Calculated properties

Crystal & Space group & System & Functional & Remark & Result \\
\hline
beta-germanium(IV) selenide & - & fluorine incorporated on the selenium sublattice (F(Se)), Wyckoff position 4e (0.23, 0.12, 0.9), at the chemical potential limit most favorable to the defect & r²SCAN+rVV10 with HSE06 band edges & - & formation energy with Fermi level at valence band top (charge +1) 0.03 eV; formation energy with Fermi level at valence band top (charge 0) 0.99 eV; formation energy with Fermi level at valence band top (charge -1) 2.34 eV \\
CeSiO4 & I41/amd & Pr on Ce's site, in the growth that favours it most & r²SCAN with HSE06 band edges & further charges may be stable & formation energy with Fermi level at valence band top (charge +1) 2.29 eV; formation energy with Fermi level at valence band top (charge 0) 2.03 eV; formation energy with Fermi level at valence band top (charge -1) 2.47 eV \\
Ga2TeS4 & I4/m & Te vacancy, in the growth that favours it most & r²SCAN+rVV10 with HSE06 band edges & further charges may be stable & formation energy with Fermi level at valence band top (charge +2) 2.90 eV; formation energy with Fermi level at valence band top (charge 0) 2.25 eV; formation energy with Fermi level at valence band top (charge -2) 3.03 eV \\
tetragonal PrNaO2 & I4_1/amd & interstitial hydrogen (H(i)), in the growth regime where the defect forms most readily & r²SCAN with HSE06 band edges & - & formation energy with Fermi level at valence band top (charge +1) -1.58 eV; formation energy with Fermi level at valence band top (charge -1) 5.23 eV \\
monoclinic diamminemagnesium chloride & C2/m & oxygen incorporated on the nitrogen sublattice (O(N)), atomic chemical potentials pinned by the products of host decomposition & r²SCAN+rVV10 with HSE06 band edges & The perfect crystal gains by a distortion that a defect or a carrier set off in another calculation, so it is probably unstable at 0 K, and these numbers are for the undistorted form & formation energy with Fermi level at valence band top (charge +1) -0.88 eV; formation energy with Fermi level at valence band top (charge 0) 3.26 eV; formation energy with Fermi level at valence band top (charge -1) 6.18 eV \\
rhombohedral ordered CdSe0.25S0.75 & R3m & interstitial hydrogen (H(i)), in the growth regime where the defect forms most readily & r²SCAN+rVV10 with HSE06 band edges & further charges may be stable & formation energy with Fermi level at valence band top (charge +1) 0.48 eV; formation energy with Fermi level at valence band top (charge -1) 3.68 eV \\
CaAl2Si2-type BaMg2As2 & P-3m1 & O on As's site, in the growth that favours it most & r²SCAN+rVV10 with HSE06 band edges & - & formation energy with Fermi level at valence band top (charge +1) 1.05 eV; formation energy with Fermi level at valence band top (charge 0) 2.49 eV; formation energy with Fermi level at valence band top (charge -1) 4.72 eV \\
trigonal ordered Mg0.5Hg0.5Se & P3m1 & lithium incorporated on the mercury sublattice (Li(Hg)), in the growth regime where the defect forms most readily & r²SCAN+rVV10 with HSE06 band edges & further charges may be stable & formation energy with Fermi level at valence band top (charge +1) 0.65 eV; formation energy with Fermi level at valence band top (charge -1) 0.87 eV \\